| compound | symmetry | case | method | remark | substitution energy [eV] |
|---|---|---|---|---|---|
| trigonal K3ClI2 | P-3m1, No. 164 | tellurium substituting for iodine, 1 out of 8 | r2SCAN+D3(BJ) | - | 2.88 |
| PbAl2O4 | Ama2 | Ge substituting for Al, 1 in 12 | PBEsol | - | 5.13 |
| cubic Mg-In compound MgIn3 | Pm-3m, No. 221 | cadmium substituting for magnesium, 1 out of 8 | PET-MAD-S 1.6 (machine-learned potential) | - | 0.36 |
| B2 AlRh | Pm-3m | Cu substituting for Al, 1 in 16 | PBE | - | 1.34 |
| orthorhombic hafnium tin oxide HfSnO4 | Cmmm, No. 65 | nitrogen substituting for oxygen (next to 2 Hf and 1 Sn), 1 out of 16 | SevenNet-0 (machine-learned potential) | - | 4.72 |
| tetragonal magnesium cadmium telluride MgCdTe2 | P-4m2, No. 115 | lithium substituting for magnesium, 1 out of 8 | PBE | doubtful: it includes the strain energy of another functional's geometry | 0.97 |
| tetragonal calcium cobalt arsenide CaCo2As2 | I4/mmm, No. 139 | nickel substituting for cobalt, 1 out of 10 | PBEsol | - | 0.00 |
| tetragonal W-Mo-Cu-Al compound WMoCuAl5 | P4/mmm, No. 123 | cobalt substituting for copper, 1 out of 4 | SevenNet-0 (machine-learned potential) | - | -0.17 |
| orthorhombic hafnium zirconium titanium oxide HfZrTi2O8 | Imm2, No. 44 | antimony substituting for titanium (site 1 of 2), 1 out of 6 | PET-OMat-S (machine-learned potential) | - | 5.10 |
| orthorhombic tungsten molybdenum silicide W2MoSi6 | Fmmm, No. 69 | niobium substituting for tungsten, 1 out of 6 | PBE | - | -0.38 |
| hexagonal Pt-Au compound PtAu | P-6m2, No. 187 | mercury substituting for gold, 1 out of 18 | PET-OMat-S (machine-learned potential) | - | 0.01 |
| cubic Mg8SiGe3 | Pm-3m, No. 221 | bismuth substituting for magnesium, 1 out of 16 | vdW-DF-cx | doubtful: it includes the strain energy of another functional's geometry | 1.72 |
| hexagonal tungsten titanium telluride WTiTe4 | P-6m2, No. 187 | antimony substituting for tellurium (next to 3 W), 1 out of 16 | rev-vdW-DF2 | - | 1.10 |
| rhombohedral CdGeO3 (cadmium metagermanate) | R-3c, No. 167 | silicon substituting for germanium, 1 out of 8 | PBEsol | - | -2.59 |
| cubic Cu3TaSe4 (copper tantalum selenide) | P-43m, No. 215 | tellurium substituting for selenium, 1 out of 16 | MACE-MPA-0 (machine-learned potential) | - | 0.47 |
| cubic Co-Ni-Fe compound Co3NiFe8 | Pm-3m, No. 221 | arsenic substituting for iron, 1 out of 16 | r2SCAN | doubtful: it includes the strain energy of another functional's geometry | -1.39 |